Calculated properties

- tetragonal MgNbPd2 in P4/mmm: r2SCAN formation energy -0.49 eV per atom
- monoclinic W2Mo9 in C2/m: r2SCAN formation energy 0.00 eV per atom
- monoclinic Ba2C2At in C2/c: r2SCAN+rVV10 formation energy -0.70 eV per atom
- tetragonal FrK3H4 in I4/mmm: r2SCAN+rVV10 formation energy -0.25 eV per atom
- trigonal Rb3Li2UCl9 in P-3m1: r2SCAN+U formation energy -2.17 eV per atom
- triclinic ScAlV2O6 in P1: r2SCAN+U formation energy -3.04 eV per atom
- tetragonal Ca2Au7Ga in P-4m2: r2SCAN formation energy -0.49 eV per atom
- hexagonal W2Co3P in P6_3/mmc: r2SCAN formation energy -0.16 eV per atom
- tetragonal CdIn4I6 in P4/mnc: r2SCAN+rVV10 formation energy -0.57 eV per atom
- K3Nd3PaS8 in R-3m: r2SCAN+rVV10 formation energy -2.09 eV per atom
- Rb2TeO4 in C2/m: r2SCAN formation energy -1.51 eV per atom
- Sr3Te2S in I4/mmm: r2SCAN+rVV10 formation energy -2.13 eV per atom